* Br3 Cl1 Cs2 Yb1 in Immm: HSE06 (remark: 4f levels left out) calculated bandgap energy 5.68 eV
* Cu1 Nb2 O6, (100) film, about 11 Å thick (on the ordered crystal's own axes), with S for the outermost O: PBEsol+DMFT calculated bandgap energy 0.00 eV
* Ba2NbN3 in C2/c: PBEsol+DMFT calculated bandgap energy 2.73 eV
* Mo2 S3 Te1 in P2/m: HSE06+D3 calculated bandgap energy 1.09 eV
* Fr1 H1 O1 in Cmc2₁: PBEsol calculated bandgap energy 2.99 eV
* Pt1 Ta2(101) surface in I4/mmm, 13.7 Å film: WC calculated bandgap energy 0.00 eV
* Pd1 Ta1 Zn2(110) surface in P4/mmm, 10.1 Å film: HSE12 calculated bandgap energy 0.00 eV
* Au1 Br4 Rb1 in P2₁/c: HSE06 calculated bandgap energy 2.62 eV
* Ti4Mn4Co4SnGe3 in P-43m: SOGGA (remark: doubtful: the gap is so narrow that the bands may be crossed or inverted) calculated bandgap energy 0.05 eV
* Ag1 Mn1 Sn1 Te3, (001) film, about 9 Å thick (on the ordered crystal's own axes), with S for the outermost Te: WC calculated bandgap energy 0.00 eV
* La2 O5 Pd2(110) surface in P4₂/m, 9.4 Å film: HISS calculated bandgap energy 2.84 eV
* Ga2 Ge1 Mg1 N4(100) surface in I4̄2m, 9.2 Å film: HSE12 calculated bandgap energy 1.23 eV
* Hf1 Mn2 Nb1(110) surface in Fm3̄m, 4.3 Å film: HISS calculated bandgap energy 0.00 eV
* F2 Fe1 in Pbcn: r2SCAN (remark: not the ground state) calculated bandgap energy 0.21 eV
* PdPt3In4 in Im-3m: r²SCAN-L calculated bandgap energy 0.00 eV
* Au1 Cu1 Pd2 Sn4, (10-10) film, about 11 Å thick, with Pb for the outermost Sn: PBEsol calculated bandgap energy 0.00 eV